Computed values

Q: What does SevenNet-l3i5 (machine-learned potential) give for a Cl atom occupying a S lattice site (site 1 of 3) in ordered ZnS0.5Se0.5 (Cm, #8) (substituted fraction x = 1/9)?
A: The substitution energy is 0.17 eV.

Q: What does PET-OMAD-S (machine-learned potential) give for Sb substituting for Pb (site 4 of 4) in MgPb4S2Se3 (Cm) (1 in 12)?
A: The substitution energy is 0.94 eV.

Task: estimate the SevenNet-l3i5 (machine-learned potential) result for Co substituting for Cu in ScCu4Sn (F-43m) (1 in 16).
Answer: substitution energy -0.07 eV

Task: estimate the HSE06 hybrid DFT result for a C atom occupying an O lattice site (site 1 of 2) in orthorhombic LaGaO3 (Pnma, #62) (substituted fraction x = 1/24).
Answer: substitution energy 8.31 eV

Task: estimate the HSE06 hybrid DFT result for an Al atom occupying an In lattice site in In3 Sc10 Te3 (P-62m, #189) (substituted fraction x = 1/6).
Answer: substitution energy 0.10 eV

Task: estimate the optB86b-vdW result for a Zn atom occupying a Cu lattice site in Cu1 Rh2 Si1 (Fm-3m, #225) (substituted fraction x = 1/8) (remark: doubtful: it includes the strain energy of another functional's geometry).
Answer: substitution energy -0.63 eV

Q: What does r2SCAN meta-GGA give for B substituting for O (next to 1 Ru) in Ba3Ru2BiO9 (P-3m1) (1 in 18)?
A: The substitution energy is 5.35 eV.

Q: What does HSE06 hybrid DFT give for Pd substituting for Au (site 1 of 3) in La2Au4Al3Si (P-4m2) (1 in 16)?
A: The substitution energy is -0.51 eV.

Task: estimate the r2SCAN meta-GGA result for an Au atom occupying a Mg lattice site in H5 Mg1 Rb3 (I4/mcm, #140) (substituted fraction x = 1/4).
Answer: substitution energy 1.14 eV

Task: estimate the MACE-MPA-0 (machine-learned potential) result for La substituting for Sc in ScCu2O4 (C2/c) (1 in 4).
Answer: substitution energy -0.12 eV

Q: What does BEEF-vdW give for a Mn atom occupying a vanadium lattice site in Cu1 Pd2 V1 (Fmmm, #69) (substituted fraction x = 1/8) (remark: doubtful: it includes the strain energy of another functional's geometry)?
A: The substitution energy is -0.20 eV.

Q: What does r2SCAN meta-GGA give for a Se atom occupying an Al lattice site in Rh2O3(II)-type Al2O3 (substituted fraction x = 1/16)?
A: The substitution energy is 10.35 eV.